DFT results

Electrons in Mg2PN3 (Cmc21) was studied in PBEsol on HSE06 bands, where its modelled highest power factor at 300 K equals 5.2 μW/(cm K²).